formula; symmetry; system; functional; result; experiment
Cd2Ga5As5I4; Imm2; -; r2SCAN+rVV10, averaged at 300 K; mean hole effective mass mh* 0.88 m0; -
Sr8Al12O21Te2; Pm; -; r²SCAN; atomic volume 18.5 Å³/atom; -
alpha-LiAlO2; R-3m; gap: HSE06, wavelength: 589, thickness: 500; an independent-particle absorption spectrum (r2SCAN, shifted to HSE06's gap); "theoretical blueshift of the optical absorption onset from the electronic band gap 0.11 eV; polarization-dependent absorption edge shift 0.03 eV; optical absorption coefficient α at 589 nm 0.00 per μm; maximum theoretical power conversion efficiency (PCE) of a solar absorber layer 500 nm thick 0.0 %; optical constant n at 589 nm 1.68; optical anisotropy Δn (589 nm) 0.020"; LiAlO2 (phase not stated): refractive index 1.6223 (at 589 nm, middle principal value)
FeGa2Te4; I-4; -; r2SCAN+rVV10; net spin moment 0.00 Bohr magnetons per atom; -
Ca2Cu2P2H; P-6m2; -; PBEsol with the coupling to phonons; Sommerfeld coefficient 5.61 mJ/(mol K²); -
SnAs2S; Pmn2_1; -; r2SCAN+rVV10; "crystallographic density Dx 5.19 g/cc; decomposition energy (negative if stable) 8 meV per atom; cohesive energy per atom 3.42 eV/atom"; -
K4Ca3(CO3)5; P-62m; -; GW (G0W0@r2SCAN); theoretical band gap 8.16 eV; -
In3SBr7; P3m1; -; r2SCAN+rVV10; formation energy -0.96 eV/atom; -
Y3SeI2; R-3m; -; r2SCAN+rVV10, from the optical spectrum; Drude plasma energy ħω_p 3.72 eV; -
FeRh2Zn; Fm-3m; -; phonons alone in PBEsol, with the spins held in order, at 300 K; "intrinsic (phonon-limited) resistivity ρ at 300 K 7.79 μΩ-cm; electron mean free path due to electron-phonon scattering at 300 K 21.3 nm"; -
SrGeN2; I-42d; -; r²SCAN; "m*_DOS,e 0.31 m0; minimum directional electron effective mass 0.29 m0; m*e along the heaviest axis 0.32 m0; energy of the next band above the CBM at the same k-point, relative to the CBM 0.87 eV; density of states effective mass of holes mdh 2.10 m0; smallest principal effective mass of holes 0.72 m0"; -
CaMn2Bi2; P-3m1; -; r²SCAN; "crystallographic density Dx 6.69 g/cc; decomposition energy (negative if stable) -12 meV per atom; cohesive energy per atom 3.04 eV/atom"; -
NaAgWSe4; I222; -; HSE06; theoretical band gap 1.41 eV; -
ScTi3C4; Pm-3m; -; r²SCAN; "crystallographic density Dx 4.60 g/cc; decomposition energy (negative if stable) 115 meV per atom; cohesive energy per atom 6.84 eV/atom; DOS(EF) 0.26 per eV per atom"; -
Ge2TeI2; R-3m; -; rev-vdW-DF2; theoretical band gap 1.22 eV; -
YSiH; Cmcm; -; PBEsol; "smallest principal value of the phonon-limited resistivity tensor at 300 K 10.59 μΩ-cm; ratio of the largest to the smallest principal resistivity 2.55; ρph(77 K) from Ziman's resistivity formula 1.83 μΩ-cm; relative temperature coefficient of the electron-phonon resistivity, d(ln ρ)/dT, at 300 K 0.444 % per K; τ_Drude(300 K) 24.9 fs; plasma frequency (PBEsol) 3.49 eV"; -